First-principles data

With HISS + transition-state theory with r2SCAN prefactors, we obtain for O-vacancy defect in a-InGaZnO4 cooled at 270 K ps⁻¹ (168-atom sample no. 1) (remark: a learned potential made the glass; not checked against measurements; corrected for the glass's own relaxation) a log10 of the defect diffusion coefficient in cm²/s for charge state +2 at 100 °C of -24.8, a log10 of the defect diffusion coefficient in cm²/s for charge state +2 at 200 °C of -19.7, a log10 of the defect diffusion coefficient in cm²/s for charge state +2 at 300 °C of -16.4 and a log10 of the defect diffusion coefficient in cm²/s for charge state +2 at 400 °C of -14.0.